Simulation summary

[DFT-HSE06] O vacancy near the interface of nitrided SiO2 on 4H-SiC(11-20), 3.4 Å into the amorphous SiO2 from interface 1, at a site bonded to 2 Si (remark: one site in one model): net spin moment (charge state +1) = 1 μB, shortest distance across the vacancy, Si-Si (charge state +1) = 3.14 Å, largest Hirshfeld spin of one atom, on Si (charge state +1) = 0.38 μB
[RPBE//rev-vdW-DF2] Si3H8* + Cl* → SiH3SiH2SiH2* + HCl* on Co/Si-terminated CoSi(100) with 8.5 Cl·nm⁻² preadsorbed, 1.17 nm² cell (remark: not checked against measurements; the surface itself rearranges; it may split as it lands; the layer rearranges into a higher form than its reference, and a lower one may exist): reaction energy (each species adsorbed separately) = 0.59 eV
[DFT-HSE06] wurtzite indium nitride, barium replacing indium (BaIn) (remark: an unsure finite-size correction; a charge may not be stable; this method missed its lab check): transition level above valence band (0/-1) = 0.59 eV, transition level below conduction band (0/-1) = 0.09 eV
[optB88-vdW//rev-vdW-DF2] loss of one H atom from adsorbed HCOOH to the Mo(321) surface, leaving HCOO* and H*, at a CO precoverage of 9.0 per nm², 1.11 nm² cell (remark: the same calculation in rev-vdW-DF2 missed its lab check on clean surfaces' barriers; the layer has a lower arrangement that the search missed; the search may have missed a lower arrangement of the layer; any barrier to entering the layer is left out): energy of the transition state relative to the gas-phase reactant = -0.38 eV
[r2SCAN on r2SCAN+rVV10 geometries] amorphous Ta2O5 with 4.7 OH per nm², Cl atom (in AlCl2; bonded to Al; accepting an H bond from O) of the adsorbed product of the step O-H* + AlCl3 → O-AlCl2* + HCl, coverage 0.79 per nm² (remark: one small patch, and a learned potential made the glass; the surface is metastable, as it has a lower form; the product may have lower forms): Bader charge of Cl (ground state) = -0.81 e, Bader charge of Cl (with the core hole, counting its charge) = 0.01 e, adsorbate's gain of Bader electrons with the core hole (which overstates the charge transfer) = 0.13
[r2SCAN+rVV10] amorphous SiO2 with one OH group per six Si atoms (Si36O75H6 model), reaction Si-OH + H2S → Si-SH + H2O of one molecule with one Si-OH bond, at one 1.61 Å bond picked as typical, with the attacked Si bonded to 4 O, and the leaving O to 1 H and 1 Si at an angle of 117° to the bond (remark: barely checked against measurements; the glass is a bond-switching model; probably about 0.2 eV too low, to judge by coupled cluster on molecules; the highest of 2 saddles; a higher saddle may lie on the way): transition-state energy (relative to the free gas and the empty glass) = 1.56 eV, activation barrier (from the molecule's lowest state beside the bond) = 1.83 eV
[DFT-HSE06] wurtzite aluminum nitride in P63mc, magnesium-hafnium pair (MgAl–HfAl), charge -1, spin 1/2, about Cs symmetry, nucleus: Mg with 4 N at 2.01 to 2.07 Å, part of the defect, 3.11 Å from the atom with the most spin: quadrupole coupling eQVzz/h of ²⁵Mg = 5.54 MHz, field-gradient asymmetry η = 0.60, net spin on the atom (in its Voronoi cell) = 0.000 electrons
[harmonic transition-state theory on r2SCAN+rVV10//rev-vdW-DF2] bond scission step Si(CH3)(OC(CH3)(CHC(CH3)(O)))(a) → SiOC(CH3)(CHC(CH3)(O))(a) + CH3(a) on the Pt(111) facet (remark: the same calculation in rev-vdW-DF2 missed its lab check on barriers; the barrier may be too low, as DFT didn't follow the whole path): log10 of the forward rate constant in s⁻¹ (200 °C) = -1.0, log10 of the forward rate constant in s⁻¹ (300 °C) = 1.3, log10 of the forward rate constant in s⁻¹ (400 °C) = 2.9, log10 of the backward rate constant in s⁻¹ (300 °C, per site at unit coverages) = 5.8
[harmonic transition-state theory on RPBE//rev-vdW-DF2] reaction AlCl3* → AlCl2* + Cl* on Al-terminated θ-CuAl2(001) precovered with 2.2 hfac per nm², 1.83 nm² cell, hfac: hexafluoroacetylacetonate (remark: the layer rearranges into a lower form than its reference; the surface itself rearranges; counts from the reactant's rearranged layer; the search may have missed a lower arrangement of the layer; may be too fast, as any rise to the separated fragments isn't counted; the reactant is unbound in this method, so this means little): log10 of the forward rate constant in s⁻¹ (200 °C) = 7.3, log10 of the forward rate constant in s⁻¹ (300 °C) = 8.2, log10 of the forward rate constant in s⁻¹ (400 °C) = 8.9
[r2SCAN+rVV10//rev-vdW-DF2] the reaction Si3H8* → SiH3SiH2SiH2* + H* on Si-terminated NiSi2(111) precovered with 7.8 CO per nm², 1.15 nm² cell (remark: the same calculation in rev-vdW-DF2 missed its lab check on clean surfaces' barriers; the layer has a lower arrangement that the search missed; the surface itself rearranges; counts from the reactant's rearranged layer; the top may be too high, as its layer is in a higher form than the reactant's; the layer is metastable; it binds differently on the clean surface): energy of the transition state less that on the clean surface, both relative to the gas = -0.03 eV
[r2SCAN + one-dimensional multiphonon theory with HSE06 coupling] β-gallium oxide, vacancy-hafnium pair (VGa–HfGa), on the Ga site with 4 O neighbours at a mean 1.84 Å and the Ga site with 4 O neighbours at a mean 1.84 Å, net spin 1 μB at charge -1 and 0 μB at charge -2, in a metastable form at charge -2 (remark: it has rearranged away from the named sites; one charge is never the lowest (negative U); such values missed their lab check badly, and real capture can be far faster): direct multiphonon capture cross-section at 300 K (electron capture at charge -1) = 9.1e-19 cm²
[HISS] rutile titanium dioxide, manganese replacing titanium (MnTi), net spin 3 μB at charge 0 and 4 μB at charge -1 (remark: depends on the cell's size; such values missed their lab check): relaxation energy (charge 0, from the geometry of charge -1) = 1.23 eV, Huang Rhys factor (charge 0, from the geometry of charge -1) = 20, effective phonon energy (charge 0, along the 0/-1 configuration coordinate) = 55 meV, relaxation energy (charge -1, from the geometry of charge 0) = 1.30 eV, Huang Rhys factor (charge -1, from the geometry of charge 0) = 21, effective phonon energy (charge -1, along the 0/-1 configuration coordinate) = 56 meV
[DFT-HSE06] quartz (silica) in P3221, sodium-magnesium pair (Na_i–Mg_Si), charge 0, spin 1/2, about C1 symmetry, nucleus: Si with 4 O at 1.60 to 1.64 Å, 1.64 Å from the atom with the most spin (remark: the isotropic part lacks core polarization): principal ²⁹Si hyperfine value (smallest in size) = 16.6 MHz, principal ²⁹Si hyperfine value (middle in size) = 20.8 MHz, principal ²⁹Si hyperfine value (largest in size) = 20.9 MHz
[a mean-field microkinetic model on rev-vdW-DF2 (worse than guessing on published processes)] AB-type thermal ALD process for TiSi2 on Si/Ti-terminated C54-TiSi2(131) (axes a < b < c) (A = Ti(N(CH3)2)4, B = SiH3Cl), doses: 10 Pa for 2 s then 100 Pa for 10 s, with 5 s purges (remark: this model missed its lab check; the model has no sink for the precursor's carbon, so any that stays limits growth; saturation is unsure, as dense layers rebuild the surface; no growth of TiSi2, with solid SiC favoured; that may be false, as this functional puts deposition too far uphill): net Si growth per cycle (400 °C) = 0.00 atoms/nm², net Ti growth per cycle (400 °C) = 0.00 atoms/nm²
[r2SCAN+rVV10] wurtzite Al0.75Sc0.25N co-doped with Ca (4.17% of cation sites) and Si (4.17% of cation sites), stress-free, one quasi-random Al32Sc12Si2Ca2N48 cell, lowest unconstrained path found for polarization reversal in 48 formula units: volume per cation site (at the transition state) = 23.11 Å³, c/a ratio (at the transition state) = 1.546, computed band gap (at the transition state) = 3.13 eV
[r2SCAN+rVV10] two-layer GeI2 with antiparallel alignment and atomic planes ordered AbC AcB from bottom to top, sites lettered from the bottom, anions in capitals (remark: not checked against measurements): electrostatic potential step (vacuum above minus below) = 4.8 mV, mean electrostatic potential at the upper layer's atoms minus the lower's = 5.4 mV, electron transfer from the lower layer to the upper = -0.20 ×10¹² cm⁻²
[r2SCAN+rVV10] Si(110) with a monolayer of F (one on each outermost Si atom), etch step (*Si)(*SiF)2SiF + H2O(g) → (*Si)(*SiF)2Si(OH) + HF(g) (H2O replacing F), 1.25 nm² cell: length of the new Si-O bond in the product = 1.64 Å
[binary-encounter-Bethe (BEB) theory on G0W0 levels//ωB97X-D3(BJ)] gaseous AlH(iPr), name: hydrido(isopropyl)aluminium (remark: not checked against measurements): electron energy at the peak of the ionization cross section = 64 eV
[HSE06 ΔSCF on r2SCAN+rVV10 geometries] surface-hydroxylated (0001) α-Al2O3 (areal density of bridging OH = 15.3 nm⁻²), C atom (in a molecule with no bond to the surface; bonded to 3 H and C; one of 6 alike) of intact adsorbed 2,2,6,6-tetramethyl-3,5-heptanedione (enol), coverage 0.73 per nm² (remark: its lab check passed, but had no case like this): core-level C 1s binding energy (from the vacuum level of the adsorbate-free surface, calibrated to one measured line) = 289.75 eV
[harmonic transition-state theory on RPBE//rev-vdW-DF2] reaction HCOOH* → CHOH* + O* on Ru(0001) precovered with 1.3 COD per nm², 1.59 nm² cell, cod: 1,5-cyclooctadiene (remark: an adsorbed state may be short-lived): log10 of the backward rate constant in s⁻¹ (300 °C, per site at unit coverages) = 5.0
[BEEF-vdW on rev-vdW-DF2 geometries] bare (100) surface of TiN, ordered monolayer of the thiol C11H25NS (R-SH → RS* + ½ H2, R = 11-aminoundecyl) (remark: this kind of calculation missed its lab check): packing density with the lowest energy per molecule (out of 3.2, 3.74 and 4.48) = 4.48 molecules/nm²
[PBE0-D3(BJ)//ωB97X-D3(BJ)] gas-phase dissociative ionization e⁻ + ZnMe(SMe) → ZnMe + SMe⁺ (rearranged) + 2 e⁻ (remark: not checked against measurements): thermochemical threshold energy at 0 K = 11.31 eV
[HSE06 on r2SCAN geometries] In-Zn-O in the amorphous phase (In:Zn at. ratio 1:2), O atom (bonded to 4 Zn; to 1 In and 2 Zn without the defect; 2.80 Å from the defect) at interstitial H (charge -1; as a hydroxyl; nearest metals Zn at 2.2 Å, Zn at 2.4 Å, Zn at 2.5 Å, In at 2.7 Å and In at 2.7 Å) (remark: such values missed their lab check; a learned potential made the glass; metals trap two of the electrons, and in HSE06 such forms are almost never as stable as charge +1; includes a lasting rearrangement of the glass): quadrupole coupling C_Q of ¹⁷O = 2.62 MHz
[PBEsol ΔSCF on r2SCAN+rVV10 geometries] fluorinated wurtzite ZnO(10-10) with 11.9 F per nm², surface Zn atom (bonded to 2 F and O, and to Cl of the adsorbate; 1.3 Å below the adsorbate-free surface's top heavy atom) beside reacted BCl3 (split into BCl2 (on O) and Cl (on Zn)), coverage 0.75 per nm² (remark: its lab check passed, but had no case like this; the surface is metastable, as it has a lower form; other products may be lower): core-level Zn 2p3/2 binding-energy shift (relative to the substrate's own line) = 0.58 eV